Computed values

## V6WPt intermetallic (space group I4/mmm, tetragonal)
DFT-r2SCAN results
remark: without LO-TO splitting
maximum zone-center phonon frequency (no LO-TO splitting): 322 cm^-1

## Ta2AlCo5 intermetallic (space group C222, orthorhombic), -1.2% uniaxial strain parallel to [100]
DFT-PBEsol results
remark: without LO-TO splitting
maximum zone-center phonon frequency (no LO-TO splitting): 388 cm^-1

## CsRbH2Cl4 (space group I422)
DFT-HSE06 results
theoretical min. direct gap: 6.691 eV

## VHfS2Se2 (space group C2/m, monoclinic)
vdW-DF-cx results
net magnetic moment μ: 0.2 μB per atom

## FeSb2 (space group I4/mcm), on the lattice of FeBi2
DFT-r2SCAN results
net magnetic moment μ: 1.0 μB per atom

## Al2Ga2P3Sb (space group C2, monoclinic)
DFT-PBEsol results
theoretical min. direct gap: 1.009 eV

## silver zinc indium sulfide AgZnInS3 (space group Cm, monoclinic)
sX-LDA results
theoretical min. direct gap: 1.318 eV

## theta-Al2Cu (space group I4/mcm)
DFT-r2SCAN results
theoretical bandgap: 0.0 eV
measured: band gap 0 eV (Al2Cu type, a metal, no gap)

## In2Cu2SeSTe2 (space group C2, monoclinic)
DFT-HSE06 results
E_f: -0.5 eV/atom

## CuAu-ordered AlGaN2 (space group P-4m2, tetragonal), pressurized to 3 GPa
HSE06+BSE results
BSE refractive index at 589 nm: 2.331

## SnPbSi2Se6 (space group P312)
DFT-HSE06 results
theoretical min. direct gap: 1.326 eV

## LaNiRuSn2 intermetallic (space group I-4m2, tetragonal)
DFT-HSE06 results
density of states N(E) averaged over approximately EF ± 0.2 eV: 0.361 states/eV per atom
Voigt–Reuss–Hill shear modulus: 49.40 GPa
Hill-averaged Young's modulus: 128.0 GPa
stiffness matrix element C11: 155.2 GPa
stiffness matrix element C12: 80.25 GPa
stiffness matrix element C13: 79.80 GPa